{"compound": "IrNd₂K₂O₇", "space_group": "R3̄c", "method": "r2SCAN meta-GGA", "mean K Bader volume [Å³]": 17.6, "mean Nd Bader volume [Å³]": 16.7, "mean Ir Bader volume [Å³]": 10.3, "mean O Bader volume [Å³]": 14.0}
{"compound": "NiFe₅Ti₆", "space_group": "Cmmm", "method": "r2SCAN meta-GGA", "m(Ni) [μB]": 0.58}